First-principles data

Yb3InC [Pm-3m], Mg substituting for In, 1 in 8; r²SCAN (remark: doubtful); ΔE_sub 1.30 eV